1. GaN, (As_N + As_N) complex, charge +1, spin 1/2, about Cs symmetry, nucleus: Ga with 3 N at 1.92 to 1.93 Å and 1 As at 2.28 Å, 2.28 Å from the atom with the most spin, mean of 2 alike: HSE06 (remark: the isotropic part lacks core polarization) principal ⁶⁹Ga hyperfine value (smallest in size) -24.3 MHz, principal ⁶⁹Ga hyperfine value (middle in size) -25.8 MHz, principal ⁶⁹Ga hyperfine value (largest in size) -28.6 MHz
2. beta-Ga2O3, (Zn_Ga + Hf_Ga) complex, charge +1, spin 1/2, on the Ga site with 4 O at a mean 1.84 Å and the Ga site with 6 O at a mean 2.00 Å, about C1 symmetry, nucleus: Ga with 4 O at 1.81 to 1.90 Å, 1.9 Å from the atom with the most spin: HSE06 (remark: the isotropic part lacks core polarization) principal ⁶⁹Ga hyperfine value (smallest in size) -61.6 MHz, principal ⁶⁹Ga hyperfine value (middle in size) -63.2 MHz, principal ⁶⁹Ga hyperfine value (largest in size) -65.2 MHz